compound & system & method & remark & number of Ti-O bonds per unit area across the electrode/oxide interface [per nm²] & average Ti-O bond length across the metal gate/oxide interface [Å] \\
\hline
stack of orthorhombic Hf0.5Zr0.5O2 between TiN(111) electrodes with 5.6 more O per nm² & interface no. 1 & r2SCAN & one small model of the interface & 37.6 & 2.23 \\
stack of monoclinic HfO2(001) between Ti3AlC(001) electrodes & interface no. 2 & r2SCAN & one small model of the interface & 6.0 & 2.11 \\
stack of monoclinic ZrO2(010) between TiN(001) electrodes with 5.5 more O per nm² & interface no. 2 & r2SCAN & one small model of the interface & 14.8 & 1.94 \\